Q: What does ωB97M-V/SMD//B3LYP-D4 give for the third intermediate in the aqueous cleavage of the Hf-N bond of Hf(OH)3-NHHf(OH)3 (a cluster model of the oxidised surface of a nitride of Hf) by H2O2 (keeping its O-O bond) (3 further explicit waters, etchant at 1 mol/L, a path on which the metal first binds the new group; at this point: with the bond whole and a new group other than water on the metal)?
A: The Hf(central)–N(leaving) Wiberg index is 0.46, the IAO partial charge of the central Hf is 1.67 e and the intrinsic atomic orbital (IAO) charge of the departing nitrogen is -0.99 e.